r²SCAN gives monoclinic Cs2TiF2I4 (C2/m, no. 12) an average distance from the I site to the atoms in its nearest-neighbour shell of 2.798 angstrom.